Calculated properties

Within LAK, Ti<sub>2</sub>Al<sub>3</sub> intermetallic (space group #139) is found to have a DOS within ~0.2 eV of E<sub>F</sub> of 0.619 states/eV per atom. MoNi<sub>4</sub> intermetallic (space group #166) (with the lattice vectors of MoPd<sub>4</sub>) was studied in r2SCAN, where its DOS within ~0.2 eV of E<sub>F</sub> equals 1.388 states/eV per atom, its spin polarisation near the Fermi level equals -57.34 % and its maximum spin magnetic moment on a single atom equals 0.939 Bohr magnetons. PbAl2SnO6 (space group P4/mmm) was studied in PBEsol, where its DOS within ~0.2 eV of E<sub>F</sub> equals 0.243 states/eV per atom. Within HSE12s, the nickel selenide Ni<sub>3</sub>Se<sub>4</sub> (space group #12) (with the lattice vectors of Pd<sub>3</sub>Se<sub>4</sub>) is found to have a DOS within ~0.2 eV of E<sub>F</sub> of 0.385 states/eV per atom. Ti3Re4Si (space group Pmmm) was studied in r2SCAN, where its DOS within ~0.2 eV of E<sub>F</sub> equals 0.782 states/eV per atom. Within PBEsol, Sr2PtCd (space group R3m) is found to have a DOS within ~0.2 eV of E<sub>F</sub> of 0.614 states/eV per atom. TaReGe (space group P-62m) was studied in r2SCAN, where its DOS within ~0.2 eV of E<sub>F</sub> equals 0.562 states/eV per atom. Mg<sub>2</sub>In<sub>3</sub> intermetallic (space group #166) (biaxial ε<sub>∥</sub> = -1.5%, (11-20) plane) was studied in GAM, where its DOS within ~0.2 eV of E<sub>F</sub> equals 0.379 states/eV per atom.